Simulation summary

Compound  Space group  Method  Result
Sc2CuGa3  Fmmm  DFT-r2SCAN  plasma frequency 4.23 eV; rms Fermi velocity 4.39 ×10⁵ m/s; resistivity times mean free path 13.5 ×10⁻¹⁶ Ω m²; lowest plasma frequency 3.82 eV; highest plasma frequency 4.67 eV; resistivity times mean free path along best axis 12.1 ×10⁻¹⁶ Ω m²
PrAu2In  Fm-3m  DFT-r2SCAN  electrons per atom (filled shells, Pr 5d) 2.4; band centre from the Fermi level (filled shells, Pr 5d) -2.82 eV; electrons per atom (filled shells, Au 5d) 9.6; band centre from the Fermi level (filled shells, Au 5d) -4.56 eV; electrons per atom (filled shells, In 5s) 1.3; band centre from the Fermi level (filled shells, In 5s) -5.55 eV